Formula & Symmetry & Case & experiment & Functional & Remark & Result \\
\hline
HfWSiGe & Pmmm & - & - & LDA & - & electronic density of states near the Fermi level (within about 0.2 eV) 0.557 states/eV per atom; average v$_F$ 5.399 10⁵ m/s \\
In$_4$AlBPAs$_5$ & Cm, monoclinic & - & - & PET-MAD-S 1.6 (machine-learned potential) & without LO-TO splitting & maximum zone-center phonon frequency (no LO-TO splitting) 567 cm^-1 \\
Fe$_2$Co$_3$Au$_3$ & Pmmm, orthorhombic & at 4 GPa & - & PBE & - & calculated bandgap energy 0.00 eV \\
Zn$_2$SeTe & P3m1, trigonal & - & ZnSe0.5Te0.5 (alloy, F-43m): band gap = 2.3 eV & HSE06@PBE & - & calculated minimum direct band gap 1.385 eV \\
MgZnTe$_2$ & P$\bar{4}$m2, tetragonal & - & - & LDA & without LO-TO splitting & maximum zone-center phonon frequency (no LO-TO splitting) 281 cm^-1 \\
anatase TiO$_2$ & - & at 6 GPa & - & PBE & - & enthalpy difference with respect to the cubic fluorite structure -223.4 meV atom⁻¹ \\
Ga$_3$BP$_3$Sb & Pmm2, orthorhombic & - & - & r2SCAN & - & enthalpy of formation -0.22 eV/atom \\
Co$_2$ZrTiO$_6$ & R3, rhombohedral & - & - & SevenNet-l3i5 (machine-learned potential) & - & single-crystal elastic constant C44 36.85 GPa; VRH Poisson's ratio 0.368; longitudinal wave velocity of the polycrystalline aggregate 6.404 km/s; transverse elastic wave velocity in the polycrystal 2.929 km/s; Debye temperature Θ$_D$ from the average sound velocity 438.4 K \\